Simulation summary

| compound | symmetry | system | theory | remark | result |
|---|---|---|---|---|---|
| hexagonal Rb2NaAs | P6_3/mmc | (11-20) facet, thickness t = 10.8 Å | DFT (PBEsol) | - | computed Eg (direct) 0.219 eV |
| tetragonal KAgC2 | P4/mmm | (110) facet, thickness t = 14.9 Å | DFT (r2SCAN) | - | computed Eg (direct) 2.610 eV |
| monoclinic K3Sb2 | C2/c | (110) facet, thickness t = 6.4 Å | hybrid DFT (HSE06) | - | computed Eg (direct) 0.594 eV |
| Ca2Au2PSb | P3m1 | (11-20) surface, 8.9 Å film | hybrid DFT (HSE06) | - | computed Eg (direct) 1.205 eV |
| Mg2SnSiP4 | I-4 | (100) surface, 11.6 Å film | hybrid DFT (HSE06) | - | computed Eg (direct) 1.622 eV |
| monoclinic Rb2HOCl | P2_1/m | (100) facet, thickness t = 12.5 Å | DFT (r2SCAN) | - | computed Eg (direct) 3.887 eV |
| tetragonal Rb2TiCl4Br2 | I4/mmm | (100) facet, thickness t = 7.1 Å | GW (G₀W₀@r2SCAN) | - | computed Eg (direct) 5.539 eV |
| monoclinic CaWO4 | P2/c | (010) facet, thickness t = 17.3 Å | hybrid DFT (HSE06) | - | computed Eg (direct) 5.247 eV |
| imiterite Ag2HgS2 | - | (010) facet, thickness t = 15.7 Å | DFT (PBEsol) | - | computed Eg (direct) 0.406 eV |
| orthorhombic ordered Sn0.25Ge0.75 | Pmm2 | (110) facet, 10.6 Å layer with hydrogen surface passivation | HSE12s | - | computed Eg (direct) 1.488 eV |
| ZnGeO3 ilmenite | - | (10-11) facet, thickness t = 8.2 Å | GW (G₀W₀@r2SCAN) | - | computed Eg (direct) 4.528 eV |
| CaPdBN | P4/nmm | (100) surface, 9.3 Å film | DFT (LDA) | doubtful: the gap is so narrow that the bands may be crossed or inverted | computed Eg (direct) 0.148 eV |
| trigonal RbK3Na2As2 | P3m1 | (11-20) facet, thickness t = 8.0 Å | r2SCAN+rVV10 | - | computed Eg (direct) 0.147 eV |
| Mg3BN3 | P4/mmm | (110) surface, 10.9 Å film | HISS | - | computed Eg (direct) 2.400 eV |
| trigonal BaCaAu2As2 | P-3m1 | (11-20) facet, thickness t = 6.7 Å | hybrid DFT (HSE06) | - | computed Eg (direct) 0.216 eV |
| monoclinic Pb2HgO2Cl2 | C2/m | - | hybrid DFT (HSE06) | - | computed Eg (direct) 3.528 eV |
| trigonal CsTlTe | P3m1 | (11-20) facet, thickness t = 14.9 Å | hybrid DFT (HSE06) | - | computed Eg (direct) 1.808 eV |
| tetragonal Rb4GaI5 | I4 | - | DFT (r2SCAN) | - | computed Eg (direct) 3.643 eV |
| monoclinic Hf2TiS5Se | Cm | free-standing 2D crystal, 2 layers thick | DFT (LDA) | - | computed Eg (direct) 0.344 eV |
| orthorhombic Al3P2Sb | Imm2 | - | hybrid DFT (HSE06) | - | computed Eg (direct) 1.309 eV |
| trigonal AlAsSiS | P3m1 | free-standing 2D crystal, thickness 1 layer | HSEsol | - | computed Eg (direct) 3.173 eV; directionally averaged hole effective mass (harmonic mean) 0.176 m_0 |
| In5AsSb4 | I-4 | (100) surface, 5.1 Å film | hybrid DFT (HSE06) | - | computed Eg (direct) 0.878 eV |
| monoclinic Mg2ZrO4 | C2/m | (010) facet, thickness t = 6.6 Å | hybrid DFT (HSE06) | - | computed Eg (direct) 4.536 eV |
| Rb2AgRhCl6 | - | (10-10)-cut slab, approximately 12 Å thick, indexed in the ordered unit cell, with Cs on the outermost Rb sites | HISS | - | computed Eg (direct) 3.771 eV |
| tetragonal ordered SrSe0.8Te0.2 | I4/m | (001) facet, thickness t = 6.3 Å | HSEsol | - | computed Eg (direct) 3.182 eV |
| Sc2AlNbO7 | Cm | (010) surface, 4.4 Å film | HSEsol | - | computed Eg (direct) 5.143 eV |
| orthorhombic TlGeI3 | Pnma | - | sX-LDA | - | computed Eg (direct) 2.440 eV |
| monoclinic HfSn2S2Se4 | C2/m | free-standing 2D crystal, thickness 1 layer | r2SCAN+D3(BJ) | - | computed Eg (direct) 1.178 eV |
| orthorhombic ordered Cd0.5Zn0.5O | Pna2_1 | (100) facet, thickness t = 11.8 Å | HISS | - | computed Eg (direct) 2.503 eV |
| HfSnO4 | - | (001)-cut slab, approximately 10 Å thick, indexed in the ordered unit cell, with S on the outermost O sites | hybrid DFT (HSE06) | - | computed Eg (direct) 2.012 eV |
| BeZnSe2 | - | (010)-cut slab, ≈8-Å-thick layer, film plane {110} in the underlying cubic frame | LDA+SOC | - | computed Eg (direct) 2.462 eV |
| Ti2Se3 | R-3c | (10-11) surface, 5.2 Å film | hybrid DFT (HSE06) | - | computed Eg (direct) 0.780 eV |